| Formula | Symmetry | Case | Theory | Remark | Result | experimental value |
|---|---|---|---|---|---|---|
| La₃Pd₂NiSn₃ | P-62m | - | r2SCAN meta-GGA | - | N(E) within ~0.2 eV of E_F 0.273 states/eV per atom | - |
| SrRuFeGe₂(100) slab | I-4m2 | t_film = 4.1 Å | HSE06 hybrid DFT | - | calculated bandgap energy 0.00 eV | - |
| Ni₅Cu₇ | P3m1 | Pd_Cu (site 1 of 7), doped with 14.3% palladium | DFT (PBEsol) | - | N(E) within ~0.4 eV of E_F 1.018 states/eV per atom; maximum local spin moment 0.702 μ_B | - |
| K4HgP2 | R-3m | (11-20) surface, 5.6 Å film | r2SCAN meta-GGA | - | CBM depth below vacuum 1.27 eV | - |
| Ta2Ti3C5 | Immm | (010) surface, 8.7 Å film | HSE06 hybrid DFT | - | calculated bandgap energy 0.00 eV | - |
| orthorhombic perovskite CaTiO₃ | - | Cu_Ca, 1 in every 8 substituted | HSE06 hybrid DFT | doubtful | calculated largest energy gap near the Fermi level 3.143 eV | undoped CaTiO3 (Pnma): band gap = 3.5 eV (powder) |
| Sr4Mg5La | P4/mmm | (110) surface, 11.5 Å film | r2SCAN meta-GGA | - | mean nearest-neighbour (NN) spacing 3.438 Å; film thickness (nucleus to nucleus) 9.223 Å; shortest interatomic distance 3.278 Å | - |
| Al₃BP₂As₂ | R3m | neutral As_P (site 1 of 2), 32-site supercell | r2SCAN meta-GGA | - | mean outward displacement of first-shell atoms from the defect site 0.050 Å; maximum change in position of a host atom 0.060 Å | - |
| MoCo₃Al₂(101) slab | P4/mmm | t_film = 10.5 Å | BLYP | doubtful: it includes the strain energy of another functional's geometry | surface energy 2.20 J m⁻² | - |
| Heusler TiFe₂Si(110) slab | - | t_film = 8.0 Å | DFT (PBEsol) | - | surface energy 2.96 J m⁻² | - |
| Cu2HgSnSeTe3 | Cm | - | rMS-RPBEl | - | N(E) within ~0.4 eV of E_F 0.138 states/eV per atom | - |
| MgPt₂Ni | P4/mmm | neutral V_Mg, 32-site supercell | HISS | - | maximum local spin moment 1.454 μ_B | - |
| TaW3Se5Te3 | P3m1 | - | rev-vdW-DF2 | - | N(E) within ~0.4 eV of E_F 0.265 states/eV per atom | - |
| Sr₂NF | Fd-3m | - | DFT (PBEsol) | - | formation energy per atom -1.92 eV atom⁻¹ | - |
| La3PtSi3 | P-1 | neutral Pt interstitial, 28-atom cell | HSE06 hybrid DFT | - | N(E) within ~0.4 eV of E_F 0.491 states/eV per atom | - |
| Ga₃AlAs₄ | P2₁ | neutral Gaᵢ, 64-site supercell | HSE06 hybrid DFT | - | calculated largest energy gap near the Fermi level 0.420 eV; calculated energy of the lowest unoccupied state relative to the highest occupied state 0.000 eV | Ga0.75Al0.25As (alloy, F-43m): band gap = 1.81 eV (film, 300 K, direct, reflectivity) |